Pt3W2 [I4/mmm] / DFT-LDA / density of states within about 0.2 eV of the Fermi level: 0.750 states/eV per atom
CN3Ti4 [Pmmm], cell parameters taken from Zr4CN3 / HISS / density of states within about 0.2 eV of the Fermi level: 0.372 states/eV per atom
NbSe4 [P4/mcc] / DFT-LDA / density of states within about 0.2 eV of the Fermi level: 0.273 states/eV per atom
GaIrV [I4mm] / TM / density of states within about 0.2 eV of the Fermi level: 0.741 states/eV per atom / mean Fermi velocity: 3.077 10⁵ m/s